First-principles data

DFT-PBEsol gives orthorhombic BiLi₄K₂Sb in Pmm2 a mean electron effective mass of 0.17 electron masses.
DFT-PBEsol predicts that rhombohedral GaIn₃LuN₅ in R3m (remark: doubtful: the gap is so narrow that the bands may be inverted) has a mean electron effective mass of 0.07 electron masses.
DFT-r2SCAN gives Cd2HgZn2S5 in R3m a mean electron effective mass of 0.14 electron masses.
DFT-r2SCAN gives orthorhombic Ca₄NAsTe in Cmcm a mean electron effective mass of 0.34 electron masses.
TASK gives tetragonal Na₂SrSiTe₄ in I4̄2m a mean electron effective mass of 0.42 electron masses.
DFT-r2SCAN predicts that Cd3Hg2Zn2S7 in R3m has a mean electron effective mass of 0.12 electron masses.
DFT-r2SCAN predicts that tetragonal ScCuSiTe₄ in I4̄ has a mean electron effective mass of 1.01 electron masses.
DFT-PBEsol gives rhombohedral CoYH₆ in R3̄m a mean electron effective mass of 0.69 electron masses.
DFT-r2SCAN predicts that ScInAl2N4 in C2/m has a mean electron effective mass of 0.61 electron masses.
SG4 predicts that rhombohedral GaYCO in R3̄m has a mean electron effective mass of 0.53 electron masses.
DFT (LDA) gives triclinic Rb₂Sb₂STeSe₂ in P1 a mean electron effective mass of 0.37 electron masses.
r2SCAN+SOC gives KRb3Sr4BiAs3 in I4mm a mean electron effective mass of 0.23 electron masses.
LDA (VWN) gives Ba2PbSrO4 in Cmmm a mean electron effective mass of 0.56 electron masses.
DFT-r2SCAN gives monoclinic CaSiP₂O₈ in C2/m a mean electron effective mass of 0.53 electron masses.
DFT-PBEsol predicts that MgSiPAs in I212121 has a mean electron effective mass of 0.34 electron masses.
r2SCAN+D3(BJ) predicts that monoclinic SnCaSi₂O₇ in C2 has a mean electron effective mass of 0.46 electron masses.
DFT-r2SCAN predicts that Nb3ReS8 in R3m has a mean electron effective mass of 1.43 electron masses.
DFT-r2SCAN gives hexagonal InSr₃PO₃ in P6₃/mmc a mean electron effective mass of 0.17 electron masses.
r2SCAN+D4 gives trigonal CdSr₂I₆ in P3̄1m (remark: doubtful) a mean electron effective mass of 0.49 electron masses.
DFT-PBEsol predicts that Fr6H2Br3Cl in Cm has a mean electron effective mass of 0.41 electron masses.
DFT-PBEsol gives monoclinic HfSn₂SiO₈ in C2/m a mean electron effective mass of 0.30 electron masses.
mBEEF predicts that KCoTe2 in R3m has a mean electron effective mass of 0.38 electron masses.
PBEsol+U gives orthorhombic SnCdGeO₄ in Pmc2₁ (remark: doubtful) a mean electron effective mass of 0.96 electron masses.
r2SCAN+D3(BJ) predicts that monoclinic Zn₂Ca₂SeS₃ in C2 has a mean electron effective mass of 0.28 electron masses.
vdW-DF-cx predicts that monoclinic ZrKO₃ in C2/m has a mean electron effective mass of 1.02 electron masses.
rVV10 gives triclinic SnC₂N₂Te₂ in P1̄ a mean electron effective mass of 1.01 electron masses.
DFT-r2SCAN predicts that Ca6SnS8 in Fm-3m has a mean electron effective mass of 0.37 electron masses.
TASK gives BiSb3P4Te4 in P1 (remark: doubtful) a mean electron effective mass of 0.22 electron masses.
DFT-r2SCAN gives cubic PbOsNbLi in F4̄3m a mean electron effective mass of 0.42 electron masses.
rMS-RPBEl predicts that rhombohedral AlGa₄P₅ in R3m has a mean electron effective mass of 0.37 electron masses.
r2SCAN+D3(BJ) predicts that tetragonal CuYS₂ in P4̄2₁m has a mean electron effective mass of 0.41 electron masses.
DFT-HSE06 gives Cd2I3Cl3 in C2 a mean electron effective mass of 1.06 electron masses.